First-principles data

L10 AuCu, under uniaxial strain of -2.4% in the [001] direction, other dimensions fixed by r2SCAN (remark: doubtful) → average Fermi velocity 9.958 10⁵ m/s
CuP [No. 63], in the RuP lattice by HSE06 (remark: doubtful) → average Fermi velocity 7.861 10⁵ m/s
SrHfAu2 [No. 123], in the SrHfPd2 lattice by LDA (remark: doubtful) → average Fermi velocity 4.025 10⁵ m/s
BaIr [No. 166], at a pressure of 8 GPa by r2SCAN → average Fermi velocity 2.803 10⁵ m/s, maximum atom-resolved spin moment 0.000 μ_B